Calculated properties

TaMoS4 in P-6m2 | rev-vdW-DF2 | density of states within about 0.4 eV of the Fermi level: 0.334 states/eV per atom
CaAu₂Cd intermetallic in Fm3̄m, Zn(Au) defect, 1 of 16 replaced | r2SCAN | density of states within about 0.4 eV of the Fermi level: 0.361 states/eV per atom